HSE06 predicts that a neutral Sc vacancy defect (next to 4 Co, 6 Sc and 4 Zn) in tetragonal Sc3CoZn2 (space group #123) (supercell size: 24 atoms, reference: pure elements) (remark: doubtful: it includes the strain energy of another functional's geometry) has an E_form of 2.91 eV.